First-principles data

A vanadium substitutional on Al in sapphire (Al<sub>2</sub>O<sub>3</sub>) (charge -1, spin 3/2, about C3 symmetry, nucleus: Al with 6 O at 1.86 to 1.99 Å, 3.51 Å from the atom with the most spin, mean of 3 alike) was studied in PBEsol on HSE06 geometries (remark: the isotropic part lacks core polarization), where its isotropic component of the aluminum-27 hyperfine interaction equals 5.92 MHz and its ²⁷Al dipolar hyperfine coupling b (A<sub>∥</sub> = a<sub>iso</sub> + 2b) equals 0.63 MHz. Within PBEsol on HSE06 geometries, the complex formed by a Ge substitutional on Al and a Ge substitutional on Al in AlN (charge +1, spin 1/2, about Cs symmetry, nucleus: Al with 4 N at 1.87 to 1.89 Å, 3.17 Å from the atom with the most spin, mean of 2 alike) (remark: this charge is never the stable one; the isotropic part lacks core polarization) is found to have an isotropic component of the aluminum-27 hyperfine interaction of -6.25 MHz and a ²⁷Al dipolar hyperfine coupling b (A<sub>∥</sub> = a<sub>iso</sub> + 2b) of -0.37 MHz.